r2SCAN+rVV10 predicts that orthorhombic GeO₂ (space group Cmc2₁) has a lattice constant a of 2.862 Å, a b-axis lattice constant of 4.957 Å, a unit-cell parameter c of 9.041 Å, a D_calc of 5.418 g/cm^3, an average nearest-neighbour interatomic distance of 1.908 Å and an average nearest-neighbor distance around O (CN = 3) of 1.909 Å. Experiment gives GeO2 (amorphous) a density of 3.65 g/cm³ (293 K).
DFT (r2SCAN) predicts that orthorhombic ordered AlAs₀.₇₅Sb₀.₂₅ (space group Pmm2) (biaxially strained by +1% in the (001) plane) has a lattice constant a of 4.143 Å, a b-axis lattice constant of 8.296 Å, a unit-cell parameter c of 5.740 Å, a D_calc of 3.825 g/cm^3, an average nearest-neighbour interatomic distance of 2.495 Å and a shortest Al nearest-neighbour distance of 2.458 Å.